Simulation summary

According to PBEsol, V2CGe (P63/mmc) (at 3 GPa) has a volume of 11 Å³/atom. At the PBEsol level, La1 Lu1 O6 Y2 (P3m1) ((0001) biaxial strain, ε = -0.5%) shows an energy relative to the unstrained cell of 0.580 meV/atom and a mean in-plane stress, positive in tension of -1.361 GPa.